Simulation summary

A Zn atom (bonded to 4 O; 2.81 Å from the defect) at an O vacancy holding two H (charge +2; as one H on metal and a hydroxyl; the missing O was bonded to 3 In and 1 Zn; nearest metals In at 2.0 Å, In at 2.3 Å, In at 2.4 Å, Zn at 2.4 Å and Zn at 3.0 Å) in amorphous InGaZnO4 was studied in HSE06 on r2SCAN geometries (remark: such values missed their lab check; a learned potential made the glass), where its ⁶⁷Zn quadrupolar coupling constant C_Q equals 28.9 MHz.